DFT results

Calculations on KLaTi2O6 [P4/mmm] with G0W0@r2SCAN, before the exciton yield a one-shot GW bandgap before subtracting the exciton binding energy of 3.50 eV.
Calculations on K2(ClO2)(ClO4) [P21/m] with G0W0@r2SCAN, before the exciton yield a one-shot GW bandgap before subtracting the exciton binding energy of 7.33 eV.
Calculations on Ca(OH)Br [P6_3mc] with G0W0@r2SCAN, before the exciton yield a one-shot GW bandgap before subtracting the exciton binding energy of 7.28 eV.
Calculations on KNbS2 [P6_3/mmc] with G0W0@r2SCAN, before the exciton yield a one-shot GW bandgap before subtracting the exciton binding energy of 1.36 eV.